Calculated properties

Crystal & Symmetry & System & Method & Result \\
\hline
FrAuS & Cmcm & - & r²SCAN & maximum phonon frequency at Γ (simulation cell) 336.1 cm-1 \\
LiNbPtHg & F-43m & - & GGA-PBEsol & atomic volume 15.7 Å³/atom \\
RbAg3Se2 & P-3m1 & at the lattice parameters of CsAg3Se2 & HSE & calculated band gap Eg 2.72 eV \\
Mg2ZnS2Se & Cmc2_1 & - & GGA-PBEsol & atomic volume 22.5 Å³/atom \\